MgZnO2 [R-3m], (10-10) surface, 3.5 Å film; PBEsol+D3; EA 3.7 eV
rhombohedral Ni₃S₂, (10-11)-oriented surface, film thickness 4.1 Å; r2SCAN+rVV10; mean density of states in a window of roughly ±0.2 eV centred on E_F 0.730 states/eV per atom
PbSiN₂ [P3m1, No. 156], 2D sheet, 1-layer slab; HSE06@PBE (remark: doubtful); EA 4.6 eV
Sr₃CdGe₄Si [Cm, No. 8]; PBEsol; mean bond length at the Sr site for 6-fold coordination 3.247 Å